First-principles data

Q: What does r2SCAN give for Co8Pt in I4/mmm?
A: The energy of formation is -0.02 eV per atom.

Q: What does PBEsol give for Al35SiAs36 in P-3m1?
A: The energy of formation is -0.25 eV per atom.